First-principles data

crystal, system, theory, remark, result
amorphous InGaZnO4 (a-InGaZnO4), "O atom (bonded to 1 In and 3 Zn; 3.56 Å from the defect) at interstitial H (charge -1; as a hydroxyl; nearest metals Ga at 2.7 Å, In at 2.8 Å, In at 2.8 Å, Zn at 2.9 Å and In at 2.9 Å)", r²SCAN, "such values missed their lab check; a learned potential made the glass; it may ionize in a larger cell; metals trap two of the electrons, and in HSE06 such forms are almost never as stable as charge +1", NQCC C_Q for ¹⁷O -1.10 MHz; asymmetry ηQ of the quadrupole coupling tensor 0.81
amorphous 2:1:1 indium-gallium-zinc oxide, "O atom (bonded to 1 In and 2 Ga at 1.89 to 2.06 Å), quenched, defect-free, sample ID 5", HSE06 on r2SCAN geometries, such values missed their lab check; a learned potential made the glass, NQCC C_Q for ¹⁷O 5.10 MHz